Calculated properties

When NaLiH6PtO6 (space group P3) is calculated with optB86b-vdW (remark: doubtful: it includes the strain energy of another functional's geometry), the excess enthalpy over a mechanical mixture of P3̄ Li₂H₆PtO₆ and P3̄ Na₂H₆PtO₆ is 10.39 meV per atom.